DFT results

At the r²SCAN+rVV10 level, dolomite-type MgCd(CO3)2 shows a net spin moment of 0.00 μ_B/atom.
According to r²SCAN, LaY2Co (Pnma, #62) has a density ρ of 5.73 g/cm³ and a cohesive energy of 4.27 eV per atom.
According to r²SCAN+rVV10, La2GeS (I41/amd) has a net spin moment of 0.00 μ_B/atom.
Measurements on Hf2SnC (P63/mmc) find a density of 11.8 g/cm³. According to r²SCAN, Hf2SnC MAX phase (P63/mmc, #194) has a density ρ of 11.69 g/cm³, a decomposition energy (negative if stable) of -24 meV/atom, a cohesive energy of 6.73 eV per atom and a DOS(E_F) of 0.37 per eV per atom.